When one Mg atom on free-standing monolayer 1T-HfS2 with one S vacancy in the upper face is calculated with rev-vdW-DF2 on r2SCAN+rVV10 geometries (remark: the same calculation in r2SCAN+rVV10 missed its lab check), the binding energy at the most stable site, relative to the free atom (positive = bound) is 1.44 eV and the energy relative to an adatom on the pristine sheet at its deepest site is -0.16 eV. We ran unimolecular rate theory on CCSD(T)//PBE0-D3(BJ) on gaseous Al(CH3)Br2 (10 Pa in 100 Pa N$_{2}$) (remark: the same calculation in ωB97M-V missed its lab check on main-group rates) and found that its log10 of an upper bound on the summed rates of all one-step unimolecular decomposition channels in s⁻¹ at 100 °C is -29.8, its log10 of an upper bound on the summed rates of all one-step unimolecular decomposition channels in s⁻¹ at 200 °C is -19.8, its log10 of an upper bound on the summed rates of all one-step unimolecular decomposition channels in s⁻¹ at 300 °C is -13.5, its log10 of an upper bound on the summed rates of all one-step unimolecular decomposition channels in s⁻¹ at 400 °C is -9.3 and its temperature giving an upper bound of 0.01 s⁻¹ on the total first-order rate constant for one-step unimolecular decomposition is 710 °C. We ran r2SCAN on HSE06 geometries on Au incorporated on the Zn sublattice in B4 ZnO (charge 0, spin 1/2, about Cs symmetry, nucleus: Au with 3 O at 2.04 to 2.25 Å, part of the defect and with the most spin) (remark: transition-metal guests' couplings missed their lab check; the orbital term is left out, and may be large) and found that its isotropic part of the ¹⁹⁷Au hyperfine tensor is 200 MHz and its axial hyperfine constant b of the ¹⁹⁷Au nucleus (where A∥ = a + 2b) is -15.7 MHz. We ran rev-vdW-DF2 on r2SCAN+rVV10 geometries on one He atom in amorphous Al$_{2}$SiO$_{5}$ network (one amorphous cell, at its Al3Si2O5 ring bottleneck, nearest atom 1.78 Å from the center in the gas-free matrix, minimum penetrant–matrix distance He–O 2.06 Å) (remark: not checked against measurements; a learned potential made the glass; counted from a lower form of the glass) and found that its migration energy E$_{m}$ (deepest site to the peak of the lowest-barrier path across the glass) is 1.10 eV. When SiClF$_{2}$* → SiF$_{2}$* + Cl* on the Si-terminated NiSi$_{2}$(111) surface is calculated with harmonic transition-state theory on optB88-vdW//rev-vdW-DF2 (remark: the same calculation in rev-vdW-DF2 missed its lab check on barriers), the 200 °C forward rate constant, log10(k/s⁻¹) is 3.2, the 300 °C forward rate constant, log10(k/s⁻¹) is 4.8, the 400 °C forward rate constant, log10(k/s⁻¹) is 5.9 and the log10 k$_{b}$ (s⁻¹ per site, unit coverages) at 300 °C is 6.3. When the (111) ESF in AlN in F-43m (with a periodicity of 48 Å) is calculated with TASK on r2SCAN geometries (remark: not checked against measurements), the calculated band gap reduction is 0.162 eV, the ΔE$_{VBM}$ (E$_{VBM}$ minus that of the perfect crystal) is 0.149 eV and the ΔE$_{c}$ relative to the perfect crystal (positive = higher in energy) is -0.013 eV. When the reaction Si-O + H2 → Si-H + H-O of one molecule with one Si-O bond in OSG (SiCOH) with a Si-CH$_{2}$-Si to Si-O-Si ratio of 1:3 (Si$_{32}$C$_{16}$O$_{48}$H$_{32}$ cell) (at one 1.62 Å bond picked for a low product, with the attacked Si bonded to 4 O, and the leaving O to 2 Si at an angle of 162° to the bond, in the product) is calculated with r2SCAN+rVV10 (remark: the glass is a bond-switching model), the separation between the Si under attack and the departing O is 2.91 angstrom, the distance between the attacked Si and the attacking H of the molecule is 1.46 angstrom, the distance between the molecule's attacking and transferred hydrogen atoms is 3.11 angstrom and the leaving O–transferred H separation is 0.97 angstrom. When an O atom (bonded to 3 In and 1 Ga; 3.18 Å from the defect) at an O vacancy holding one H (charge -1; as H on metal; the missing O was bonded to 1 In, 1 Ga and 2 Zn; nearest metals Zn at 1.9 Å, Ga at 1.9 Å, Zn at 2.4 Å, In at 3.2 Å and Ga at 3.4 Å) in amorphous indium gallium zinc oxide with an atomic ratio of In:Ga:Zn = 3:1:2 is calculated with HSE06 on r2SCAN geometries (remark: such values missed their lab check; a learned potential made the glass; it may ionize in a larger cell; metals trap two of the electrons, and in HSE06 such forms are almost never as stable as charge +1), the ¹⁷O quadrupole coupling C_Q (eQV_zz/h) is -3.97 MHz. We ran r2SCAN ΔSCF on r2SCAN+rVV10 geometries on a C atom (bonded to H, N and C; one of 2 alike) of intact adsorbed pyridine on ZrO$_{2}$(-111) (monoclinic, hydroxylated, bridging OH at 4.5 nm⁻²) (adsorbed at a surface density of 0.75 × 10¹⁴ per cm²) (remark: its lab check passed, but had no case like this) and found that its C 1s XPS peak position on a binding-energy scale zeroed at the adsorbate-free surface's vacuum level and calibrated with one measured line is 290.72 eV. When the gas-phase dissociation AlCl2(OH)⁻ → AlCl2⁻ + OH is calculated with ωB97M-V//ωB97X-D3(BJ) (remark: not checked against measurements), the E$_{diss}$ at 0 K is 3.83 eV. When the transition state of the gas-phase reaction HfCp2Cl2 + HOSiH2OSiH2OH → Hf(OSiH2OSiH2OH)CpCl2 + CpH (singlet path; second reactant: a molecular model of a pair of neighbouring silanols; surface modeled: silica) is calculated with ωB97X-D3(BJ), the magnitude of the imaginary vibrational frequency is 1248 cm⁻¹ and the total Hirshfeld charge of the reactant 1 fragment is 0.15 e. We ran HISS on interstitial O in amorphous In-Ga-Zn oxide (In:Ga:Zn = 2:1:1) (at a site where it rests at charge 0 as a peroxide ion, with O bonded to In at 2.25 Å, In at 2.27 Å, In at 2.28 Å, and O bonded to In at 2.15 Å, In at 2.59 Å) (remark: a learned potential made the glass; not checked against measurements, and a related check on crystals missed; a single hole may be bound too weakly; one site in one model; a lower form of another sort isn't counted) and found that its effective electron correlation energy (U) is -0.10 eV. We ran DFT-r2SCAN on a Ga atom (bonded to 5 O; 2.95 Å from the defect) at interstitial H (charge +1; as a hydroxyl; nearest metals In at 2.7 Å, In at 2.7 Å, In at 2.9 Å, Ga at 2.9 Å and In at 3.0 Å) in amorphous indium gallium oxide with an atomic In:Ga ratio of 1:1 (remark: such values missed their lab check; a learned potential made the glass) and found that its ⁷¹Ga quadrupolar coupling constant C_Q is 19.0 MHz and its asymmetry parameter η of the electric field gradient tensor is 0.35. We ran DFT-HSE06 on near-interfacial O_i defect in an a-Al$_{2}$O$_{3}$/a-InGaZnO$_{4}$ stack (0.5 Å from interface 1 in a-InGaZnO$_{4}$, bonded to 1 O for q = +2 and to 2 Ga + 1 Zn for q = -2) (remark: one site in one model; this method missed its lab check) and found that its Fermi level above the amorphous Al$_{2}$O$_{3}$ VBM at which charge states +1 and 0 have equal formation energy is 0.91 eV and its trap depth below the conduction band of amorphous Al$_{2}$O$_{3}$, +1/0 transition is 4.53 eV. When wurtzite AlN with 4.17% Sr and 4.17% Si on the cation sublattice (fully relaxed, single Al$_{44}$Sr$_{2}$Si$_{2}$N$_{48}$ SQS) is calculated with r2SCAN+rVV10, the mass density is 3.399 g/cm^3, the effective polar phonon frequency perpendicular to c is 650 cm⁻¹ and the effective polar phonon frequency along the c axis is 560 cm⁻¹. We ran r2SCAN + T-matrix and Boltzmann transport on a vacancy on Mg's site in MgO in Fm-3m (charge -2, no free-carrier scattering, 1e20 defects/cm³) (remark: this method missed its lab check on dopants that give free carriers; the defect's scattering is probably a little low; the change in the bonds probably reaches beyond the atoms calculated; a lower structure may have been missed; this charge state may not be the stable one) and found that its lattice thermal conductivity at 300 K with a boundary scattering length of 20 nm is 16.3 W/m·K, its lattice thermal conductivity at 300 K with a boundary scattering length of 100 nm is 25.3 W/m·K and its lattice thermal conductivity at 300 K with a boundary scattering length of 1000 nm is 33.9 W/m·K. We ran DFT-PBEsol on NbNiSi in Pnma (r2SCAN-relaxed structure, b < a < c) and found that its ballistic-limit conductance per cross-sectional area, current crossing the (001) plane is 0.399 ×10¹⁵ S/m², its ballistic-limit conductance per cross-sectional area, current crossing the (100) plane is 0.505 ×10¹⁵ S/m², its ballistic-limit conductance per cross-sectional area, current crossing the (010) plane is 0.359 ×10¹⁵ S/m², its ballistic-limit conductance per cross-sectional area, current crossing the (110) plane is 0.391 ×10¹⁵ S/m², its ballistic-limit conductance per cross-sectional area, current crossing the (101) plane is 0.466 ×10¹⁵ S/m² and its ballistic-limit conductance per cross-sectional area, current crossing the (011) plane is 0.374 ×10¹⁵ S/m². We ran TASK on r2SCAN geometries on Si3Ge (P-4m2) with Sb on 2.08% of the Ge sites (2.5×10²⁰ cm⁻³) (ordered alloy, periodic array of neutral dopants, at the undoped r2SCAN lattice, no spin-orbit coupling) (remark: not checked against measurements; the sampled k-points may miss some valleys) and found that its Fermi level relative to the conduction band minimum is 0.302 eV. We ran HSE06 ΔSCF on r2SCAN geometries on an In atom (with a share of the trapped electrons; neighbours O at 2.14, 2.29 and 2.37 Å; H at 2.16 Å; nearest metal In at 2.96 Å; 1.62 Å from the defect) at an O vacancy holding one H (charge -1; as H on metal; the missing O was bonded to 3 In; nearest metals In at 1.6 Å, In at 2.1 Å, In at 2.2 Å, Ga at 2.9 Å and Ga at 3.5 Å) in amorphous phase of InGaZnO$_{4}$ (3 K/ps quench) (remark: not checked against measurements; a learned potential made the glass; metals trap two of the electrons, and in HSE06 such forms are almost never as stable as charge +1; without the cell's charged background, about 0.2 eV higher per unit of positive charge) and found that its E$_{B}$(In 3d) − ⟨E$_{B}$(In 3d, defect-free film)⟩ is -0.39 eV. When a regular Zn-O bond near the interface of amorphous Al2O3 on amorphous In3GaZn2O8 (0.6 Å into the amorphous In3GaZn2O8 from interface 2, total charge 0, reaction: Zn-O + H2 → Zn-H + H-O) is calculated with DFT-r2SCAN (remark: one path at one site in one model; may include a change elsewhere in the stack; the reactants have a lower arrangement; not checked against measurements), the energy of the initial state with respect to the neutral site plus free H$_{2}$ is 1.65 eV. We ran r2SCAN+rVV10 on benzotriazole adsorbed on β-Si3N4(0001) with 6.0 F and 6.0 NH per nm² (molecular adsorption, coverage 0.67 nm⁻²) and found that its distortion energy of the surface on adsorption is 0.05 eV, its deformation energy of the adsorbate is 0.01 eV, its interaction energy of the deformed adsorbate and surface is -0.77 eV and its nonlocal vdW term of the adsorption energy is -0.32 eV. We ran transition-state theory on rev-vdW-DF2//r2SCAN+rVV10 on HfCl4 adsorbed on bare Mo(110) surface (10 Pa gas pressure, 1.12 nm² cell) (remark: this method missed its lab check on desorption) and found that its log10 of the equilibrium fractional coverage of the molecular (non-dissociated) precursor state at 250 °C, ignoring its reactions is 0.0. When the reaction CH3NH* → CH3N* + H* on Al-terminated θ-CuAl2(001) is calculated with RPBE//rev-vdW-DF2 (remark: not checked against measurements), the reaction energy at infinite separation of the adsorbed species is -0.17 eV. When the gas-phase dissociation SiMe3(NEtMe) → SiMe2(NEtMe) + CH3 is calculated with B2GP-PLYP-D3(BJ)//ωB97X-D3(BJ) (remark: not checked against measurements), the D_0 is 3.76 eV. When PdBe$_{12}$ in I4/mmm (r2SCAN lattice parameters and atomic positions) is calculated with LAK + Boltzmann transport with a constant mean free path (remark: the same calculation in r2SCAN missed its lab check; a component's sign depends on the scattering that is assumed), the low-field Hall coefficient R$_{0}$ for H ∥ a at T = 295 K is 3.91 ×10⁻¹⁰ m³/C, the low-field ordinary R$_{H}$ (295 K, H ∥ c) is -0.884 ×10⁻¹⁰ m³/C and the ordinary Hall coefficient R$_{0}$ in the weak-field limit at 295 K, averaged over directions (negative for electron-like carriers) is 2.31 ×10⁻¹⁰ m³/C. When gaseous HCOOH (name: formic acid) is calculated with CCSD(T)//ωB97X-D3(BJ), the vertical IP is 11.57 eV and the adiabatic ionisation energy is 11.27 eV. We ran LC-ωPBE-D3(BJ)/SMD//B3LYP-D4 on Ge–S oxidation by H$_{2}$O$_{2}$(aq) in GeS$_{2}$ modeled as the GeH$_{2}$(OH)-SGeH$_{3}$ cluster (multistep oxidation in 1 M etchant with 3 extra explicit solvent waters) (remark: this method missed its lab check; leaves out a competing branch in which the oxidant splits; B3LYP-D4 and ωB97M-V disagree, so the saddle may be misplaced) and found that its Gibbs free energy barrier at 25 °C (largest rise from the reactants or any preceding minimum) is 192.2 kJ/mol and its per-bond log10 TST rate (rate in s⁻¹) for 1 M etchant at T = 25 °C is -20.9. When gaseous Zr(SH)2 (name: bis(sulfanyl)zirconium) is calculated with PBE0-D3(BJ)//ωB97X-D3(BJ) (remark: not checked against measurements), the negative-ion vertical detachment energy is 1.39 eV. We ran PBEsol on r2SCAN geometries on W_i in amorphous Ta$_{40}$W$_{35}$Si$_{25}$ (relaxed from the largest voids, site-averaged) (remark: not checked against measurements; a learned potential made the glass; the glass settled further at some sites) and found that its formation energy in the W-rich limit (bulk W reference) is 1.37 eV. We ran HSE06 on r2SCAN geometries on an O atom (bonded to 1 Ga and 2 Zn; to 2 Ga and 2 Zn without the defect; 2.59 Å from the defect) at an O vacancy holding one H (charge -1; as H on metal; the missing O was bonded to 2 Ga and 2 Zn; nearest metals Ga at 1.4 Å, Ga at 1.7 Å, Ga at 2.1 Å, Ga at 3.0 Å and Ga at 3.6 Å) in amorphous gallium zinc oxide with an atomic Ga:Zn ratio of 5:1 (remark: such values missed their lab check; a learned potential made the glass; metals trap two of the electrons, and in HSE06 such forms are almost never as stable as charge +1) and found that its ¹⁷O quadrupole coupling C_Q (eQV_zz/h) is 5.24 MHz. When dissociative electron attachment to gas-phase AlH$_{2}$Br yielding AlH$_{2}$⁻ + Br is calculated with ωB97M-V//ωB97X-D3(BJ) (remark: not checked against measurements), the E$_{th}$ (thermochemical, 0 K) is 3.32 eV. When a Cl atom (bonded to Al; one of 2 alike) of intact adsorbed AlCl3 on a-Al$_{2}$O$_{3}$ (7.2 F/nm²) (adsorbed at a surface density of 0.90 × 10¹⁴ per cm²) is calculated with r2SCAN on r2SCAN+rVV10 geometries (remark: one small patch, and a learned potential made the glass; the surface is metastable, as it has a lower form; a bond of the surface opens), the ground-state q$_{Bader}$(Cl) is -0.78 e, the QTAIM charge of Cl in the presence of the core hole, including the hole's charge is 0.06 e, the extra electrons in the adsorbate's Bader volumes with the core hole relative to the ground state (overestimate of charge transfer) is 0.07 and the initial-state ΔBE(Cl 2p3/2) range across like atoms (max − min) is 0.13 eV.